Simulation summary

With PBEsol, we obtain for Cu3Ag3Sn2 in Pmm2 (+1% biaxial strain in the (001) plane) a longest distance from Ag to its first shell of neighbours of 3.017 Å and a strain normal to the (001) plane of -1.301 %.

Calculations on wurtzite Si0.5Ge0.5 (uniaxial [11-20] strain of +1.2%) with Tersoff (force field) yield an energy relative to the unstrained cell of 1.392 meV/atom and a uniaxial stress, positive in tension of 1.749 GPa.

Calculations on Ga3NPAs in Cm (+1% biaxial strain in the (001) plane) with PBE yield a density of states within about 0.4 eV of the Fermi level of 0.027 states/eV per atom.

With PBEsol, we obtain for 2H-AuAlO2 in P6_3/mmc ((0001) biaxial strain, ε = +1%) (remark: doubtful) a lattice constant c of 12.23 Å.

Calculations on ordered W0.5Mo0.5Te2 in P-3m1 with rev-vdW-DF2 yield a volume of 25 Å³/atom.

Calculations on ScGaO3 in R3c with MACE-MPA-0 (machine-learned potential) yield a volume of 11 Å³/atom.

With r2SCAN, we obtain for Li4MnCo3O8 in R-3m (remark: doubtful: the average over energy may be far from the value at the Fermi level itself, and can even change the other way) a density of states within about 0.4 eV of the Fermi level of 0.318 states/eV per atom and a spin polarisation near the Fermi level of -39.12 %.

With PBEsol, we obtain for Ga2InAlAs4 in P3m1 a formation energy of -0.3 eV/atom.

With PBE, we obtain for RbCaBr2I in Pmma a density of 3.342 g/cm³, a mean distance to the nearest neighbour of 3.082 Å, a lattice constant a of 8.457 Å, a lattice constant b of 5.705 Å, a lattice constant c of 8.492 Å and a mean distance from the Rb site to its 11 nearest neighbours of 4.117 Å.

Calculations on TaMo2 in I4/mmm with PBE yield a volume of 17 Å³/atom.

With PET-OMAD-S (machine-learned potential), we obtain for Al4PAsSb2 in R3m a formation energy of -0.3 eV/atom.

With r2SCAN, we obtain for RbVNiO6 in Imma a largest spin moment on one atom of 0.557 μB.

Calculations on LiVNBr in P-6m2 with LDA yield a magnetic moment of 0.1 μB/atom.

With GLLB-SC, we obtain for a nanosheet of SnBiSbTe4 a computed band gap of 1.2 eV.

With r2SCAN, we obtain for LiNiHf2F11 in C2/m a magnetic moment of 0.1 μB/atom.

Calculations on PtAl4 in I4/m with PBEsol yield a density of states within about 0.2 eV of the Fermi level of 0.376 states/eV per atom.